Simulation summary

When La on Hf's site in a stack of monoclinic HfO2(010) between TiN(001) electrodes with 7.5 more O per nm² (8.5 Å from the electrode's outer plane at interface 1, in the monoclinic HfO2, at a site bonded to 7 O, 9.4×10¹³ per cm²) is calculated with DFT-r2SCAN (remark: one site in one model; not checked against measurements), the ΔE_f at the electrode Fermi energy (reference states: dhcp-La, hcp-Hf) is 1.97 eV.

When the gas-phase dissociative electron attachment e⁻ + Sc(iPr)Cl2 → Sc(iPr)Cl + Cl⁻ is calculated with r2SCAN-D4//ωB97X-D3(BJ) (remark: not checked against measurements), the thermochemical reaction threshold ΔE(0 K) is 1.83 eV.